Computed values

When Ca in solid solution in tetragonal MoSi2 (I4/mmm, #139) (rich limits set by the pure elements or spontaneous vacancies, ignoring other compounds) is calculated with RPBE on r2SCAN geometries (remark: the same calculation in r2SCAN missed its lab check; may not be converged with the cell's size; this route is in doubt), the Q (V_Si mechanism, equilibrium, Mo-rich, from the most stable site) is 1.79 eV and the Q (V_Si mechanism, equilibrium, Si-rich, from the most stable site) is 2.98 eV.

We ran optB86b-vdW on r2SCAN geometries on Ir in solid solution in orthorhombic ZrSi2 (Cmcm, #63) (rich limits set by the pure elements or spontaneous vacancies, ignoring other compounds) (remark: the same calculation in r2SCAN missed its lab check) and found that its Q (V_Si mechanism, equilibrium, Zr-rich, from the most stable site) is 1.74 eV and its Q (V_Si mechanism, equilibrium, Si-rich, from the most stable site) is 3.45 eV.

We ran PBEsol on r2SCAN geometries on Ag in solid solution in hexagonal NbSi2 (P6222, #180) (rich limits set by the pure elements or spontaneous vacancies, ignoring other compounds) (remark: the same calculation in r2SCAN missed its lab check) and found that its Q (V_Si mechanism, equilibrium, Nb-rich, from the most stable site) is 2.52 eV and its Q (V_Si mechanism, equilibrium, Si-rich, from the most stable site) is 4.07 eV.

We ran optB86b-vdW on r2SCAN geometries on dissolved Cu in IrSi (Pnma) (rich limits set by the pure elements or spontaneous vacancies, ignoring other compounds) (remark: the same calculation in r2SCAN missed its lab check) and found that its Q (V_Si mechanism, equilibrium, Ir-rich, from the most stable site) is 3.19 eV and its Q (V_Si mechanism, equilibrium, Si-rich, from the most stable site) is 7.08 eV.

We ran PBEsol on r2SCAN geometries on Hf in solid solution in cubic RuSi (Pm-3m, #221) (rich limits set by the pure elements or spontaneous vacancies, ignoring other compounds) (remark: the same calculation in r2SCAN missed its lab check) and found that its Q (V_Si mechanism, equilibrium, Ru-rich, from the most stable site) is 3.70 eV and its Q (V_Si mechanism, equilibrium, Si-rich, from the most stable site) is 4.62 eV.

We ran r2SCAN meta-GGA on dissolved Be in RhSi (Pnma) (rich limits set by the pure elements or spontaneous vacancies, ignoring other compounds) (remark: this method missed its lab check) and found that its Q (V_Si mechanism, equilibrium, Rh-rich, from the most stable site) is 2.08 eV and its Q (V_Si mechanism, equilibrium, Si-rich, from the most stable site) is 4.69 eV.

We ran RPBE on r2SCAN geometries on Zn in solid solution in cubic NiSi2 (Fm-3m, #225) (rich limits set by the pure elements or spontaneous vacancies, ignoring other compounds) (remark: the same calculation in r2SCAN missed its lab check; this route is in doubt) and found that its Q (V_Si mechanism, equilibrium, Ni-rich, from the most stable site) is 1.52 eV and its Q (V_Si mechanism, equilibrium, Si-rich, from the most stable site) is 1.99 eV.